Simulation summary

At the PBE+D3(BJ) level, a sheet of HfSe2 (P63/mmc) (1 layer) shows an EA of 5.5 eV.
According to HSE06@PBE, the (010) surface of Zn3SSeTe (Cm) (4.1 Å film) has an EA of 3.0 eV.
According to PBE+D3(BJ), an atomically thin sheet of rhombohedral cadmium chloride (CdCl₂) (R3̄m, rhombohedral) (3 monolayers) has an EA of 4.3 eV.
At the r2SCAN+D3(BJ) level, an atomically thin sheet of 2H epsilon-gallium selenide (4 monolayers) shows an EA of 3.8 eV. As measured, GaSe (phase not stated) has an electron affinity of 3.35 eV.